Within r²SCAN molecular dynamics, one impact of a neutral 50 eV Ar atom on clean Si(100) (p(2×2), buckled dimers) (incident at 30° from the normal, on a line that passes 0.40 Å from Si 0.7 Å below the top and 1.33 Å from Si 1.4 Å below the top, slab at 0 K, depths below the host's highest atom, negative above it) (remark: one trajectory, not a mean) is found to have a ΔE<sub>pot</sub>(t = 23.2 fs) of 20.62 eV, a ΔE<sub>pot</sub>(t = 30 fs) of 6.75 eV, a ΔE<sub>pot</sub>(t = 73.4 fs) of 18.84 eV, a ΔE<sub>pot</sub>(t = 121.5 fs) of 25.61 eV, a ΔE<sub>pot</sub>(t = 156 fs) of 22.96 eV and a ΔE<sub>pot</sub>(t = 201.6 fs) of 18.95 eV. Within r²SCAN molecular dynamics, one impact of a neutral 8 eV He atom on clean W(100) surface (incident along the normal, on a line that passes 1.81 Å from W at the top and 1.89 Å from W at the top, slab at 0 K, depths below the host's highest atom, negative above it) (remark: one trajectory, not a mean) is found to have a ΔE<sub>pot</sub>(t = 0.7 fs) of 0.06 eV, a ΔE<sub>pot</sub>(t = 4 fs) of 0.19 eV, a ΔE<sub>pot</sub>(t = 7.4 fs) of 0.51 eV, a ΔE<sub>pot</sub>(t = 10.8 fs) of 1.20 eV, a ΔE<sub>pot</sub>(t = 14.6 fs) of 2.72 eV and a ΔE<sub>pot</sub>(t = 19.1 fs) of 4.77 eV.